{"compound": "clean Mo(110)", "system": "reaction [C5H7O2]* + MoCp2H2 → H* + [C5H7O2]MoH(C5H5)2* (MoCp2H2 = bis(cyclopentadienyl)dihydridomolybdenum) at a full inhibitor layer of acetylacetone (enol) (bound by Hacac → C5H7O2* + ½ H2; 3.3 per nm²), surface cell area 1.54 nm², p = 10 Pa", "method": "transition-state theory on optB88-vdW//r2SCAN+rVV10", "remark": "not checked against measurements; from a constrained structure, not a true saddle; its electronic state is in doubt; with estimated vibrations", "log10 of the rate constant of the reaction from the adsorbed state in s⁻¹ (250 °C)": -48.9}
{"compound": "amorphous Si3N4 with 4.3 NH2 and 4.3 NH per nm²", "system": "reaction EtSH → SEt* + H* (by S-H scission, opening one of the surface's Si-N bonds; EtSH = ethanethiol), 1.16 nm² cell, gas at 10 Pa", "method": "transition-state theory on rev-vdW-DF2//r2SCAN+rVV10", "remark": "this method missed its lab check on sticking probabilities; its edge-sharing tetrahedra may be unusually reactive; one patch of a glass that a learned potential made; the slab has a lower form; with estimated vibrations", "log10 of the rate constant of the reaction from the adsorbed state in s⁻¹ (250 °C)": 5.0}
{"compound": "OH-terminated amorphous SiO₂ (4.1 OH nm⁻²)", "system": "reaction [C5H9O2]* + MoO2Cl2 → Cl* + [C5H9O2]MoO2Cl at a full inhibitor layer of pivalic acid (bound by tBuCOOH + OH* → C5H9O2* + H2O; 2.8 per nm²), less one molecule per cell,, surface cell area 1.45 nm², p = 10 Pa", "method": "transition-state theory on HSE06-D3(BJ)//r2SCAN+rVV10", "remark": "not checked against measurements; one patch of a glass that a learned potential made; the slab has a lower form; with estimated vibrations", "log10 of the rate constant of the reaction from the adsorbed state in s⁻¹ (400 °C)": -0.9}
{"compound": "OH-terminated amorphous HfO₂ (6.7 OH nm⁻²)", "system": "reaction [C2H3O2]* + Hf(MeCp)2Me(OMe) → Me* + [C2H3O2]Hf(MeCp)2(OMe)* (Hf(MeCp)2Me(OMe) = methoxo(methyl)bis(methylcyclopentadienyl)hafnium) at a full inhibitor layer of acetic acid (bound by AcOH + OH* → C2H3O2* + H2O; 6.7 per nm²), less one molecule per cell,, surface cell area 1.19 nm², p = 10 Pa", "method": "transition-state theory on optB88-vdW//r2SCAN+rVV10", "remark": "not checked against measurements; one patch of a glass that a learned potential made; with estimated vibrations", "log10 of the rate constant of the reaction from the adsorbed state in s⁻¹ (250 °C)": -6.2}
{"compound": "amorphous WO₃ with an OH density of 4.1 nm⁻², as a model of native W oxide", "system": "reaction AcOH → OAc* + H* (by O-H scission; AcOH = acetic acid), surface cell area 1.46 nm², p = 10 Pa", "method": "transition-state theory on rev-vdW-DF2//r2SCAN+rVV10", "remark": "this method missed its lab check on sticking probabilities; a higher saddle may lie on the way; an unconfirmed saddle; one patch of a glass that a learned potential made; with estimated vibrations", "log10 of the rate constant of the reaction from the adsorbed state in s⁻¹ (250 °C)": 5.2}
{"compound": "hydroxylated ZrO₂(1̄11) in the monoclinic phase, with 4.5 bridging OH/nm²", "system": "reaction Ru(EtCp)2 → Ru(EtCp)* + EtCp* (Ru(EtCp)2 = bis(ethylcyclopentadienyl)ruthenium), surface cell area 1.33 nm², p = 10 Pa", "method": "transition-state theory on rev-vdW-DF2//r2SCAN+rVV10", "remark": "this method missed its lab check on sticking probabilities; the saddle may be that of another motion; with estimated vibrations", "log10 of the rate constant of the reaction from the adsorbed state in s⁻¹ (250 °C)": -11.2}
{"compound": "bare Co(0001)", "system": "reaction [C5H14NSi]* + Ru(EtCp)2 → EtCp* + [C5H14NSi]Ru(EtCp)* (Ru(EtCp)2 = bis(ethylcyclopentadienyl)ruthenium) at a full inhibitor layer of (dimethylamino)trimethylsilane (bound by SiMe3(NMe2) → SiC5H14N* + ½ H2; 2.0 per nm²), 1.47 nm² cell, gas at 10 Pa", "method": "transition-state theory on optB88-vdW//r2SCAN+rVV10", "remark": "not checked against measurements; a structure isn't fully relaxed; from a constrained structure, not a true saddle; with estimated vibrations", "log10 of the rate constant of the reaction from the adsorbed state in s⁻¹ (250 °C)": -13.4}
{"compound": "bare Cu(111)", "system": "reaction SiMe3(NHSiMe3) → hmds* + H* (by N-H scission; SiMe3(NHSiMe3) = hexamethyldisilazane), 0.88 nm² cell, gas at 10 Pa", "method": "transition-state theory on rev-vdW-DF2//r2SCAN+rVV10", "remark": "this method missed its lab check on sticking probabilities; crowded by its periodic images; with estimated vibrations", "log10 of the rate constant of the reaction from the adsorbed state in s⁻¹ (250 °C)": -4.9}
{"compound": "OH-terminated amorphous Al₂O₃ (7.2 OH nm⁻²)", "system": "reaction O-[C2H5]* + MoO2Cl2 → O-MoO2Cl* + [C2H5]Cl at a full inhibitor layer of iodoethane (bound by EtI + H* → C2H5* + HI; 4.5 per nm²), surface cell area 1.11 nm², p = 10 Pa", "method": "transition-state theory on HSE06-D3(BJ)//r2SCAN+rVV10", "remark": "not checked against measurements; from a constrained structure, not a true saddle; one patch of a glass that a learned potential made; the slab has a lower form; with estimated vibrations", "log10 of the rate constant of the reaction from the adsorbed state in s⁻¹ (400 °C)": 0.0}
{"compound": "Cu₂O(100) with 5.6 bridging OH per 100 Å² (model for the native oxide on copper)", "system": "reaction O-H* + Hf(MeCp)2Me(OMe) → O-Hf(MeCp)2(OMe)* + CH4 (Hf(MeCp)2Me(OMe) = methoxo(methyl)bis(methylcyclopentadienyl)hafnium), surface cell area 1.43 nm², p = 10 Pa", "method": "transition-state theory on optB88-vdW//r2SCAN+rVV10", "remark": "r2SCAN+rVV10 missed its lab check on sticking probabilities; with estimated vibrations", "log10 of the rate constant of the reaction from the adsorbed state in s⁻¹ (250 °C)": 3.5}
{"compound": "OH-terminated amorphous Ta₂O₅ (4.7 OH nm⁻²)", "system": "reaction BuPO3H2 → O2P(OH)Bu* + H* (by O-H scission; BuPO3H2 = butylphosphonic acid), surface cell area 1.27 nm², p = 10 Pa", "method": "transition-state theory on optB88-vdW//r2SCAN+rVV10", "remark": "r2SCAN+rVV10 missed its lab check on sticking probabilities; one patch of a glass that a learned potential made; the slab has a lower form; with estimated vibrations", "log10 of the rate constant of the reaction from the adsorbed state in s⁻¹ (250 °C)": 11.0}
{"compound": "OH-terminated amorphous TiO₂ (4.1 OH nm⁻²)", "system": "reaction O-[C5H13O2Si]* + MoO2Cl2 → O-MoOCl2(O[C5H13O2Si])* at a full inhibitor layer of trimethoxy(propyl)silane (bound by Si(nPr)(OMe)3 + H* → SiC5H13O2* + CH4O; 2.0 per nm²), less one molecule per cell,, surface cell area 1.46 nm², p = 10 Pa", "method": "transition-state theory on HSE06-D3(BJ)//r2SCAN+rVV10", "remark": "not checked against measurements; from a constrained structure, not a true saddle; one patch of a glass that a learned potential made; with estimated vibrations", "log10 of the rate constant of the reaction from the adsorbed state in s⁻¹ (400 °C)": 3.9}
{"compound": "Si0.5Ge0.5(100)-(2×1), with one H on each dimer atom", "system": "reaction Si-H* + SiMe3(NMe2) → Si-NMe2* + SiHMe3 (SiMe3(NMe2) = (dimethylamino)trimethylsilane), 1.22 nm² cell, gas at 10 Pa", "method": "transition-state theory on ωB97M-V//r2SCAN+rVV10", "remark": "r2SCAN+rVV10 missed its lab check on sticking probabilities; one random arrangement of the alloy; with estimated vibrations", "log10 of the rate constant of the reaction from the adsorbed state in s⁻¹ (250 °C)": -2.9}
{"compound": "OH-terminated amorphous InGaZnO₄ (6.9 OH nm⁻²)", "system": "reaction HfCl4 → HfCl3* + Cl* at a full inhibitor layer of (dimethylamino)trimethylsilane (bound by SiMe3(NMe2) + H* → SiC3H9* + C2H7N; 3.4 per nm²), surface cell area 1.16 nm², p = 10 Pa", "method": "transition-state theory on HSE06-D3(BJ)//r2SCAN+rVV10", "remark": "not checked against measurements; from a constrained structure, not a true saddle; one patch of a glass that a learned potential made; the slab has a lower form; with estimated vibrations", "log10 of the rate constant of the reaction from the adsorbed state in s⁻¹ (250 °C)": -2.7}
{"compound": "Ge(100)-(2×1) with H-Ge-Ge-H surface dimers (one H per dimer atom)", "system": "reaction Ge-H* + SiH3Cl → Ge-SiH2Cl* + H2, surface cell area 1.28 nm², p = 10 Pa", "method": "transition-state theory on ωB97M-V//r2SCAN+rVV10", "remark": "r2SCAN+rVV10 missed its lab check on sticking probabilities; with estimated vibrations", "log10 of the rate constant of the reaction from the adsorbed state in s⁻¹ (250 °C)": -9.5}
{"compound": "clean W(110)", "system": "reaction [C3H7O]* + HfCl4 → Cl* + [C3H7O]HfCl3 at a full inhibitor layer of isopropanol (bound by iPrOH → C3H7O* + ½ H2; 4.0 per nm²), surface cell area 1.48 nm², p = 10 Pa", "method": "transition-state theory on optB88-vdW//r2SCAN+rVV10", "remark": "not checked against measurements; a higher saddle may lie on the way; an unconfirmed saddle; with estimated vibrations", "log10 of the rate constant of the reaction from the adsorbed state in s⁻¹ (250 °C)": -0.4}